Calculated properties

- trigonal MgCo2Zn3SnSi (P3m1), superlattice with 1/1 periodicity: MACE-MPA-0 (machine-learned potential) elastic stiffness c44 50.73 GPa, highest zone-center phonon frequency of the computed cell 296.6 cm⁻¹, ν_VRH 0.303, longitudinal sound speed in the polycrystalline material 5.335 km/s, polycrystalline shear wave velocity 2.836 km/s, elastic-constant Debye temperature T_D 381.7 K